Relaxed structures from a DFT study of these cases, among others:
- an antiparallel bilayer of MgCl2 on SnS2 in AbC AcB stacking; sites lettered from the bottom, anions in capitals, strained to a common lattice
- an antiparallel bilayer of MgCl2 on SnS2 in AbC BaC stacking; sites lettered from the bottom, anions in capitals, strained to a common lattice
- an antiparallel bilayer of MgCl2 on SnS2 midway between AbC AcB and AbC BaC stacking; sites lettered from the bottom, anions in capitals, strained to a common lattice
- an antiparallel bilayer of MgCl2 on SnS2 in AbC CbA stacking; sites lettered from the bottom, anions in capitals, strained to a common lattice
- an antiparallel bilayer of MgCl2 on SnS2 sliding from AbC AcB to AbC BaC stacking; sites lettered from the bottom, anions in capitals, strained to a common lattice
- an antiparallel bilayer of MgCl2 on SnS2 with its upper layer shifted 1/6 of the cell's long diagonal from AbC CbA stacking; sites lettered from the bottom, anions in capitals, strained to a common lattice
- an antiparallel bilayer of MgCl2 on SnS2 with its upper layer shifted 5/12 of the cell's long diagonal from AbC CbA stacking; sites lettered from the bottom, anions in capitals, strained to a common lattice
- an antiparallel bilayer of MgCl2 on SnS2 with its upper layer shifted 7/12 of the cell's long diagonal from AbC CbA stacking; sites lettered from the bottom, anions in capitals, strained to a common lattice

They can include metastable forms, forms that only their symmetry keeps from distorting, and reference structures, such as a clean host or a free molecule. Many lattices were held, and may come from another functional.

A free-standing sheet (2 Cl, 1 Mg, 2 S and 1 Sn atoms), relaxed in r2SCAN+rVV10:
6
Lattice="3.1524 -1.8201 0 3.1524 1.8201 0 0 0 23" pbc="T T F"
S 0 0 6.798
Sn 2.102 0 8.271
S 4.203 0 9.744
Cl 4.203 0 13.483
Mg 2.102 0 14.842
Cl 0 0 16.202

A free-standing sheet (2 Cl, 1 Mg, 2 S and 1 Sn atoms), relaxed in r2SCAN+rVV10 with the layers' lateral shift held:
6
Lattice="3.1524 -1.8201 0 3.1524 1.8201 0 0 0 23" pbc="T T F"
S 0.004 0 6.923
Sn 2.104 0 8.396
S 4.197 0 9.869
Cl 5.26 0 13.358
Mg 3.151 0 14.717
Cl 1.046 0 16.076

A free-standing sheet (2 Cl, 1 Mg, 2 S and 1 Sn atoms), relaxed in r2SCAN+rVV10:
6
Lattice="3.1524 -1.8201 0 3.1524 1.8201 0 0 0 23" pbc="T T F"
S 0 0 7.094
Sn 2.102 0 8.567
S 4.203 0 10.039
Cl 0 0 13.188
Mg 4.203 0 14.546
Cl 2.102 0 15.905

A free-standing sheet (2 Cl, 1 Mg, 2 S and 1 Sn atoms), relaxed in r2SCAN+rVV10 with the layers' lateral shift held:
6
Lattice="3.1524 -1.8201 0 3.1524 1.8201 0 0 0 23" pbc="T T F"
S 6.302 0 7.066
Sn 2.1 0 8.538
S 4.207 0 10.011
Cl 0.523 0 13.217
Mg 4.729 0 14.574
Cl 2.629 0 15.934

A free-standing sheet (2 Cl, 1 Mg, 2 S and 1 Sn atoms), relaxed in r2SCAN+rVV10 with the layers' lateral shift held:
6
Lattice="3.1524 -1.8201 0 3.1524 1.8201 0 0 0 23" pbc="T T F"
S 6.303 0 7.043
Sn 2.101 0 8.516
S 4.206 0 9.988
Cl 1.052 0 13.239
Mg 5.254 0 14.597
Cl 3.152 0 15.956

A free-standing sheet (2 Cl, 1 Mg, 2 S and 1 Sn atoms), relaxed in r2SCAN+rVV10 with the layers' lateral shift held:
6
Lattice="3.1524 -1.8201 0 3.1524 1.8201 0 0 0 23" pbc="T T F"
S 0.001 0 7.066
Sn 2.102 0 8.539
S 4.202 0 10.011
Cl 1.58 0 13.216
Mg 5.778 0 14.574
Cl 3.675 0 15.933

A free-standing sheet (2 Cl, 1 Mg, 2 S and 1 Sn atoms), relaxed in r2SCAN+rVV10:
6
Lattice="3.1524 -1.8201 0 3.1524 1.8201 0 0 0 23" pbc="T T F"
S 0 0 7.096
Sn 2.102 0 8.568
S 4.203 0 10.04
Cl 2.102 0 13.187
Mg 0 0 14.545
Cl 4.203 0 15.904

A free-standing sheet (2 Cl, 1 Mg, 2 S and 1 Sn atoms), relaxed in r2SCAN+rVV10 with the layers' lateral shift held:
6
Lattice="3.1524 -1.8201 0 3.1524 1.8201 0 0 0 23" pbc="T T F"
S 6.302 0 6.922
Sn 2.1 0 8.395
S 4.208 0 9.868
Cl 3.146 0 13.359
Mg 1.053 0 14.718
Cl 5.259 0 16.077

A free-standing sheet (2 Cl, 1 Mg, 2 S and 1 Sn atoms), relaxed in rev-vdW-DF2:
6
Lattice="3.1701 -1.8302 0 3.1701 1.8302 0 0 0 23" pbc="T T F"
S 0 0 6.809
Sn 2.113 0 8.301
S 4.227 0 9.794
Cl 4.227 0 13.458
Mg 2.113 0 14.825
Cl 0 0 16.19

A free-standing sheet (2 Cl, 1 Mg, 2 S and 1 Sn atoms), relaxed in rev-vdW-DF2 with the layers' lateral shift held:
6
Lattice="3.1701 -1.8302 0 3.1701 1.8302 0 0 0 23" pbc="T T F"
S 0.004 0 6.923
Sn 2.116 0 8.415
S 4.22 0 9.908
Cl 5.29 0 13.345
Mg 3.168 0 14.71
Cl 1.052 0 16.076

A free-standing sheet (2 Cl, 1 Mg, 2 S and 1 Sn atoms), relaxed in rev-vdW-DF2:
6
Lattice="3.1701 -1.8302 0 3.1701 1.8302 0 0 0 23" pbc="T T F"
S 0 0 7.095
Sn 2.113 0 8.587
S 4.227 0 10.079
Cl 0 0 13.174
Mg 4.227 0 14.539
Cl 2.113 0 15.904

A free-standing sheet (2 Cl, 1 Mg, 2 S and 1 Sn atoms), relaxed in rev-vdW-DF2 with the layers' lateral shift held:
6
Lattice="3.1701 -1.8302 0 3.1701 1.8302 0 0 0 23" pbc="T T F"
S 6.337 0 7.065
Sn 2.112 0 8.556
S 4.232 0 10.049
Cl 0.526 0 13.204
Mg 4.756 0 14.569
Cl 2.643 0 15.935

A free-standing sheet (2 Cl, 1 Mg, 2 S and 1 Sn atoms), relaxed in rev-vdW-DF2 with the layers' lateral shift held:
6
Lattice="3.1701 -1.8302 0 3.1701 1.8302 0 0 0 23" pbc="T T F"
S 6.338 0 7.043
Sn 2.112 0 8.534
S 4.23 0 10.027
Cl 1.058 0 13.226
Mg 5.283 0 14.591
Cl 3.169 0 15.957

A free-standing sheet (2 Cl, 1 Mg, 2 S and 1 Sn atoms), relaxed in rev-vdW-DF2 with the layers' lateral shift held:
6
Lattice="3.1701 -1.8302 0 3.1701 1.8302 0 0 0 23" pbc="T T F"
S 0 0 7.065
Sn 2.114 0 8.557
S 4.226 0 10.049
Cl 1.589 0 13.204
Mg 5.811 0 14.569
Cl 3.696 0 15.934

A free-standing sheet (2 Cl, 1 Mg, 2 S and 1 Sn atoms), relaxed in rev-vdW-DF2:
6
Lattice="3.1701 -1.8302 0 3.1701 1.8302 0 0 0 23" pbc="T T F"
S 0 0 7.097
Sn 2.113 0 8.588
S 4.227 0 10.08
Cl 2.113 0 13.173
Mg 0 0 14.537
Cl 4.227 0 15.903

A free-standing sheet (2 Cl, 1 Mg, 2 S and 1 Sn atoms), relaxed in rev-vdW-DF2 with the layers' lateral shift held:
6
Lattice="3.1701 -1.8302 0 3.1701 1.8302 0 0 0 23" pbc="T T F"
S 6.337 0 6.922
Sn 2.111 0 8.414
S 4.232 0 9.907
Cl 3.163 0 13.345
Mg 1.059 0 14.711
Cl 5.289 0 16.077

A free-standing sheet (2 Cl, 1 Mg, 2 S and 1 Sn atoms), relaxed in optB86b-vdW:
6
Lattice="3.1643 -1.8269 0 3.1643 1.8269 0 0 0 23" pbc="T T F"
S 0 0 6.811
Sn 2.11 0 8.304
S 4.219 0 9.797
Cl 4.219 0 13.452
Mg 2.11 0 14.82
Cl 0 0 16.189

A free-standing sheet (2 Cl, 1 Mg, 2 S and 1 Sn atoms), relaxed in optB86b-vdW with the layers' lateral shift held:
6
Lattice="3.1643 -1.8269 0 3.1643 1.8269 0 0 0 23" pbc="T T F"
S 0.005 0 6.925
Sn 2.112 0 8.417
S 4.212 0 9.911
Cl 5.281 0 13.338
Mg 3.162 0 14.706
Cl 1.05 0 16.075

A free-standing sheet (2 Cl, 1 Mg, 2 S and 1 Sn atoms), relaxed in optB86b-vdW:
6
Lattice="3.1643 -1.8269 0 3.1643 1.8269 0 0 0 23" pbc="T T F"
S 0 0 7.091
Sn 2.11 0 8.584
S 4.219 0 10.076
Cl 0 0 13.173
Mg 4.219 0 14.54
Cl 2.11 0 15.908

A free-standing sheet (2 Cl, 1 Mg, 2 S and 1 Sn atoms), relaxed in optB86b-vdW with the layers' lateral shift held:
6
Lattice="3.1643 -1.8269 0 3.1643 1.8269 0 0 0 23" pbc="T T F"
S 6.325 0 7.063
Sn 2.108 0 8.556
S 4.224 0 10.049
Cl 0.525 0 13.201
Mg 4.747 0 14.568
Cl 2.639 0 15.936

A free-standing sheet (2 Cl, 1 Mg, 2 S and 1 Sn atoms), relaxed in optB86b-vdW with the layers' lateral shift held:
6
Lattice="3.1643 -1.8269 0 3.1643 1.8269 0 0 0 23" pbc="T T F"
S 6.327 0 7.04
Sn 2.108 0 8.532
S 4.222 0 10.025
Cl 1.056 0 13.224
Mg 5.273 0 14.591
Cl 3.164 0 15.96

A free-standing sheet (2 Cl, 1 Mg, 2 S and 1 Sn atoms), relaxed in optB86b-vdW with the layers' lateral shift held:
6
Lattice="3.1643 -1.8269 0 3.1643 1.8269 0 0 0 23" pbc="T T F"
S 0 0 7.063
Sn 2.11 0 8.555
S 4.218 0 10.048
Cl 1.586 0 13.201
Mg 5.8 0 14.569
Cl 3.689 0 15.937

A free-standing sheet (2 Cl, 1 Mg, 2 S and 1 Sn atoms), relaxed in optB86b-vdW:
6
Lattice="3.1643 -1.8269 0 3.1643 1.8269 0 0 0 23" pbc="T T F"
S 0 0 7.092
Sn 2.11 0 8.584
S 4.219 0 10.077
Cl 2.11 0 13.172
Mg 0 0 14.539
Cl 4.219 0 15.908

A free-standing sheet (2 Cl, 1 Mg, 2 S and 1 Sn atoms), relaxed in optB86b-vdW with the layers' lateral shift held:
6
Lattice="3.1643 -1.8269 0 3.1643 1.8269 0 0 0 23" pbc="T T F"
S 6.325 0 6.924
Sn 2.107 0 8.417
S 4.225 0 9.91
Cl 3.157 0 13.339
Mg 1.057 0 14.707
Cl 5.279 0 16.076

A free-standing sheet (2 Cl, 1 Mg, 2 S and 1 Sn atoms), relaxed in LDA:
6
Lattice="3.1162 -1.7991 0 3.1162 1.7991 0 0 0 23" pbc="T T F"
S 0 0 6.865
Sn 2.077 0 8.343
S 4.155 0 9.822
Cl 4.155 0 13.434
Mg 2.077 0 14.785
Cl 0 0 16.135

A free-standing sheet (2 Cl, 1 Mg, 2 S and 1 Sn atoms), relaxed in LDA with the layers' lateral shift held:
6
Lattice="3.1162 -1.7991 0 3.1162 1.7991 0 0 0 23" pbc="T T F"
S 0.003 0 6.989
Sn 2.079 0 8.467
S 4.15 0 9.946
Cl 5.198 0 13.31
Mg 3.115 0 14.661
Cl 1.036 0 16.011

A free-standing sheet (2 Cl, 1 Mg, 2 S and 1 Sn atoms), relaxed in LDA:
6
Lattice="3.1162 -1.7991 0 3.1162 1.7991 0 0 0 23" pbc="T T F"
S 0 0 7.183
Sn 2.077 0 8.661
S 4.155 0 10.14
Cl 0 0 13.116
Mg 4.155 0 14.466
Cl 2.077 0 15.816

A free-standing sheet (2 Cl, 1 Mg, 2 S and 1 Sn atoms), relaxed in LDA with the layers' lateral shift held:
6
Lattice="3.1162 -1.7991 0 3.1162 1.7991 0 0 0 23" pbc="T T F"
S 6.229 0 7.147
Sn 2.076 0 8.626
S 4.159 0 10.105
Cl 0.518 0 13.152
Mg 4.674 0 14.502
Cl 2.598 0 15.852

A free-standing sheet (2 Cl, 1 Mg, 2 S and 1 Sn atoms), relaxed in LDA with the layers' lateral shift held:
6
Lattice="3.1162 -1.7991 0 3.1162 1.7991 0 0 0 23" pbc="T T F"
S 6.231 0 7.122
Sn 2.077 0 8.6
S 4.157 0 10.08
Cl 1.039 0 13.177
Mg 5.193 0 14.528
Cl 3.116 0 15.878

A free-standing sheet (2 Cl, 1 Mg, 2 S and 1 Sn atoms), relaxed in LDA with the layers' lateral shift held:
6
Lattice="3.1162 -1.7991 0 3.1162 1.7991 0 0 0 23" pbc="T T F"
S 0 0 7.149
Sn 2.078 0 8.627
S 4.155 0 10.106
Cl 1.561 0 13.15
Mg 5.712 0 14.501
Cl 3.633 0 15.851

A free-standing sheet (2 Cl, 1 Mg, 2 S and 1 Sn atoms), relaxed in LDA:
6
Lattice="3.1162 -1.7991 0 3.1162 1.7991 0 0 0 23" pbc="T T F"
S 0 0 7.185
Sn 2.077 0 8.662
S 4.155 0 10.142
Cl 2.077 0 13.115
Mg 0 0 14.465
Cl 4.155 0 15.815

A free-standing sheet (2 Cl, 1 Mg, 2 S and 1 Sn atoms), relaxed in LDA with the layers' lateral shift held:
6
Lattice="3.1162 -1.7991 0 3.1162 1.7991 0 0 0 23" pbc="T T F"
S 6.23 0 6.987
Sn 2.076 0 8.465
S 4.158 0 9.945
Cl 3.111 0 13.312
Mg 1.04 0 14.663
Cl 5.197 0 16.013

A free-standing sheet (2 Cl, 1 Mg, 2 S and 1 Sn atoms), relaxed in r2SCAN+rVV10 with the layers' lateral shift held:
6
Lattice="3.1524 -1.8201 0 3.1524 1.8201 0 0 0 23" pbc="T T F"
S 3.152 1.816 6.989
Sn 2.101 -0.002 8.462
S 4.205 0.006 9.935
Cl 1.052 0.449 13.293
Mg 5.254 0.457 14.652
Cl 3.152 0.46 16.011
